Calculated properties

Crystal & Space group & Case & Functional & Strain normal to the (0001) plane [%] \\
\hline
Cd1 Cu2 O4 Sn1 & P-3m1, trigonal & under biaxial strain of +1.5% in the (0001) plane & PBEsol & -1.116 \\
Ge1 Mg1 N2 & P3m1, trigonal & under biaxial strain of +2% in the (0001) plane & PBEsol & -0.982 \\
ordered W0.125Mo0.875N & P3m1, trigonal & under biaxial strain of -0.5% in the (0001) plane & r2SCAN & 0.300 \\
Ga2PSb & P3m1 & -2% biaxial strain in the (0001) plane & PBE & 0.744 \\
Cl1 Cu3 S3 Te1 & R3m, rhombohedral & under biaxial strain of -0.8% in the (0001) plane & PBE & 0.571 \\
alpha-GaPO4 & P3121 & +1.5% biaxial strain in the (0001) plane & PBE & -0.763 \\
Ga2 La1 & P6/mmm, hexagonal & under biaxial strain of -0.75% in the (0001) plane & PBEsol & 0.581 \\
ordered Sn0.75Ge0.25S0.5Se1.5 & P-3m1, trigonal & under biaxial strain of -1.6% in the (0001) plane & PBE+D3(BJ) & 1.699 \\
In2 Mn1 Ni4 Sc1 & R-3m, rhombohedral & under biaxial strain of -0.75% in the (0001) plane & PBE & 0.511 \\
CdZn3S4 & P3m1 & +1% biaxial strain in the (0001) plane & PBEsol & -0.680 \\
InGa3Se3S & P3m1 & +1.5% biaxial strain in the (0001) plane & PBE+D3(BJ) & -1.004 \\
ordered Ge0.75Si0.25 & P3m1, trigonal & under biaxial strain of -2.25% in the (0001) plane & PBEsol & 0.858 \\
Mn2NiAuSb2 & R3m & -1% biaxial strain in the (0001) plane & PBE & 0.975 \\
Sn2CSi & R3m & -1% biaxial strain in the (0001) plane & PBE & 0.444 \\
MgSO & R3m & -0.8% biaxial strain in the (0001) plane & PBEsol & 0.341 \\
I6 Pb2 Sn1 & P-3m1, trigonal & under biaxial strain of +1.5% in the (0001) plane & rVV10 & -1.589 \\